crystal & space group & method & calculated density [g/cm3] & energy above the lowest-energy combination of other phases [meV per atom] & E$_{coh}$ [eV per atom] & electronic DOS g(E$_F$) [per eV per atom] \\
\hline
Ga$_2$Nb$_5$ScSi$_2$ & Amm2 & DFT (r2SCAN) & 7.03 & 53 & 5.73 & 0.39 \\